{"compound": "ordered InP0.25Sb0.75", "space_group": "Pmm2", "system": "neutral Sb vacancy (V_Sb) (site 1 of 2), 32-site supercell", "method": "PBE", "mean outward shift of the defect site's first shell of neighbours [Å]": -0.162, "largest shift of a host atom [Å]": 0.883}